Simulation summary

According to DFT (r2SCAN), Co3Ni7 (Amm2) has a d ln μ/d ln V of the magnetic moment μ of 0.48 and a bulk modulus under hydrostatic loading of 219 GPa.
According to DFT (r2SCAN), orthorhombic Sr2NiRh2 (Cmce) has a d ln μ/d ln V of the magnetic moment μ of 2.35 and a bulk modulus under hydrostatic loading of 67.0 GPa.
According to DFT (r2SCAN), monoclinic Ta2CoSi2 (C2/m) has a d ln μ/d ln V of the magnetic moment μ of 3.99 and a bulk modulus under hydrostatic loading of 229 GPa.
At the DFT (r2SCAN) level, triclinic V2Pd13 (P-1) shows a d ln μ/d ln V of the magnetic moment μ of 3.44 and a bulk modulus under hydrostatic loading of 181 GPa.
At the DFT (r2SCAN) level, tetragonal Ba4PtAs (I4/mcm) shows a d ln μ/d ln V of the magnetic moment μ of 0.54 and a bulk modulus under hydrostatic loading of 24.9 GPa.
At the DFT (r2SCAN) level, cubic CoSe2 (Pa-3) shows a d ln μ/d ln V of the magnetic moment μ of 1.19 and a bulk modulus under hydrostatic loading of 92.0 GPa.
At the DFT (r2SCAN) level, orthorhombic TiTaPt2 (Cmmm) shows a d ln μ/d ln V of the magnetic moment μ of 1.79 and a bulk modulus under hydrostatic loading of 236 GPa.
According to DFT (r2SCAN), tetragonal La2Mn3ZnGe4 (P-4m2) has a d ln μ/d ln V of the magnetic moment μ of 0.52 and a bulk modulus under hydrostatic loading of 79.3 GPa.
At the DFT (r2SCAN) level, tetragonal Cr3FeCo4 (I4/mmm) shows a d ln μ/d ln V of the magnetic moment μ of 1.24 and a bulk modulus under hydrostatic loading of 140 GPa.
According to DFT (r2SCAN), tetragonal Ti2FeRh2CuAl2 (P-4m2) has a d ln μ/d ln V of the magnetic moment μ of 4.72 and a bulk modulus under hydrostatic loading of 168 GPa.
According to DFT (r2SCAN), Ti5VRh4 (P4/mmm) has a d ln μ/d ln V of the magnetic moment μ of 3.61 and a bulk modulus under hydrostatic loading of 183 GPa.
At the DFT (r2SCAN) level, rhombohedral Y3Rh8Pd (R3m) shows a d ln μ/d ln V of the magnetic moment μ of 11.1 and a bulk modulus under hydrostatic loading of 162 GPa.
At the DFT (r2SCAN) level, YMn4Si2 (Cmmm) shows a d ln μ/d ln V of the magnetic moment μ of 1.09 and a bulk modulus under hydrostatic loading of 96.0 GPa.
According to DFT (r2SCAN), tetragonal CoPt9In2 (P4/mmm) has a d ln μ/d ln V of the magnetic moment μ of 0.57 and a bulk modulus under hydrostatic loading of 226 GPa.
At the r²SCAN+U level, orthorhombic SrCoO3 (Pna2_1) shows a d ln μ/d ln V of the magnetic moment μ of 0.65 and a bulk modulus under hydrostatic loading of 89.1 GPa.
At the DFT (r2SCAN) level, Ca2Ag3F8 (C2/m) shows a d ln μ/d ln V of the magnetic moment μ of 0.18 and a bulk modulus under hydrostatic loading of 65.0 GPa.
At the DFT (r2SCAN) level, tetragonal Ti4CoGe (P4/mcc) shows a d ln μ/d ln V of the magnetic moment μ of 3.50 and a bulk modulus under hydrostatic loading of 136 GPa.
At the DFT (r2SCAN) level, tetragonal CoSn4 (P4/mmm) shows a d ln μ/d ln V of the magnetic moment μ of 5.17 and a bulk modulus under hydrostatic loading of 66.0 GPa.
According to DFT (r2SCAN), LiGdSn (P63mc) has a d ln μ/d ln V of the magnetic moment μ of 0.02 and a bulk modulus under hydrostatic loading of 54.5 GPa.
At the DFT (r2SCAN) level, cubic HfTaFe2 (Fm-3m) shows a d ln μ/d ln V of the magnetic moment μ of 2.23 and a bulk modulus under hydrostatic loading of 184 GPa.
At the DFT (r2SCAN) level, rhombohedral Sc4HfAl2 (R-3m) shows a d ln μ/d ln V of the magnetic moment μ of 2.20 and a bulk modulus under hydrostatic loading of 71.2 GPa.
At the r²SCAN+U level, monoclinic Sr2CoSbO6 (C2/m) shows a d ln μ/d ln V of the magnetic moment μ of 0.01 and a bulk modulus under hydrostatic loading of 154 GPa.
At the DFT (r2SCAN) level, orthorhombic Ag3RuF8 (C222) shows a d ln μ/d ln V of the magnetic moment μ of 0.44 and a bulk modulus under hydrostatic loading of 14.9 GPa.
At the DFT (r2SCAN) level, TiNb2Te4 (C2/m) shows a d ln μ/d ln V of the magnetic moment μ of 0.79 and a bulk modulus under hydrostatic loading of 67.5 GPa.